Simulation summary

Experimentally, Ta2C (P-3m1) has a formation enthalpy of -210 kJ/mol (298.15 K). Experimentally, Ta2C (hexagonal) has a cohesive energy of 8.58 eV per atom (atomization energy from thermochemical data at 298 K). According to the RPA on formation and cohesion (on r2SCAN's orbitals), α-ditantalum carbide has a formation energy E_f at the RPA level of -0.70 eV atom⁻¹ and an atomisation energy per atom within the random phase approximation (RPA) of 8.45 eV atom⁻¹.
According to the RPA on formation and cohesion (on r2SCAN's orbitals), TaVC in P3m1 has a formation energy E_f at the RPA level of -0.56 eV atom⁻¹.
Experimentally, Ta2Si (I4/mcm) has a formation enthalpy of -29.3 kcal/mol (298 K). At the the RPA on formation and cohesion (on r2SCAN's orbitals) level, hexagonal Ta2Si (ditantalum silicide) in P-62m, #189 shows a formation energy E_f at the RPA level of -0.42 eV atom⁻¹ and an atomisation energy per atom within the random phase approximation (RPA) of 7.29 eV atom⁻¹.
When SiC (F-43m) is measured, the formation enthalpy is -65.3 kJ/mol (β, cubic, 298 K) and the cohesive energy is 6.15 eV per atom (zincblende). According to the RPA on formation and cohesion (on r2SCAN's orbitals), 3C-carborundum in F-43m, #216 has a formation energy E_f at the RPA level of -0.35 eV atom⁻¹ and an atomisation energy per atom within the random phase approximation (RPA) of 6.14 eV atom⁻¹.